DFT results

Crystal & Space group & Case & Functional & Result & experiment \\
\hline
AcPdSi(10$\bar{1}$3) surface & #194 & - & r2SCAN & work function φ 3.09 eV & - \\
berlinite (aluminum phosphate) & - & - & r²SCAN+rVV10 & E$_{f}$ -2.89 eV atom⁻¹ & formation enthalpy -1734 kJ/mol, or -2.995 eV/atom (hexagonal, 298.15 K) \\
Cu$_{2}$SnTe$_{4}$Tl$_{2}$ & #42 & - & HSE06 & calculated energy band gap 0.95 eV & - \\
ordered ZnSe$_{0.2}$S$_{0.8}$ & #119 & - & r²SCAN+rVV10 & cell volume per atom 19.9 Å³/atom & - \\
MgPo (magnesium polonide) & #216 & - & r²SCAN+rVV10 & theoretical density 5.33 g/cc; cohesive energy (E$_{coh}$) 2.86 eV atom⁻¹ & MgPo (NiAs type, P63/mmc): density 6.7 g/cm³ (calculated from lattice parameters) \\
C$_{2}$H$_{2}$N$_{6}$ & #14 & - & r²SCAN+rVV10 & net magnetic moment μ 0.00 μB/atom & - \\
La4MgMo2O12 & R-3 & - & r²SCAN+U & E$_{f}$ -3.14 eV atom⁻¹ & - \\
Sc$_{5}$Te$_{4}$(110) surface & #87 & - & r2SCAN & surface energy per unit area 0.41 J/m2 & - \\
1T-rhodium ditelluride(0001) surface & #164 & - & rev-vdW-DF2 & work function φ 5.18 eV & - \\
Sr5Sb3 & P63/mcm & - & r2SCAN & E$_{f}$ -1.22 eV atom⁻¹ & - \\
Cr$_{8}$LuO$_{48}$Te$_{8}$Y$_{7}$ & #2 & - & r²SCAN+U & cell volume per atom 12.2 Å³/atom & - \\
alpha-lithium praseodymium tungstate & - & neutral W vacancy defect, under tungsten-rich conditions & r2SCAN & energy of formation 12.97 eV & - \\
NaBiTe2 & R-3m & - & r2SCAN & E$_{f}$ -0.65 eV atom⁻¹ & - \\
B$_{16}$CdNb$_{15}$ & #35 & - & r2SCAN & cell volume per atom 11.5 Å³/atom & - \\
ordered AgGaTe$_{0.5}$Se$_{1.5}$ & #5 & - & r²SCAN+rVV10 & E$_{f}$ -0.45 eV atom⁻¹ & - \\
ordered CdTe$_{0.2}$Se$_{0.8}$(001) surface & #119 & - & r2SCAN & surface energy per unit area 0.41 J/m2 & - \\